Simulation summary

formula	space group	system	functional	calculated bandgap energy [eV]	experiment
orthorhombic Hf₄Nb₄InSn	Cmmm, orthorhombic	-	HSE06	0.00	-
Nb5Hf	C2/m	-0.5% uniaxial strain along [100]	WC	0.00	-
rhombohedral Bi₂S₃ (bismuth sulfide)	R3̄m, rhombohedral	-	rVV10	0.51	Bi2S3 (Pnma): band gap = 1.3 eV (direct)
tetragonal Cs₄BaSr₃Bi₄	I4̄2m, tetragonal	-	PBEsol	0.70	-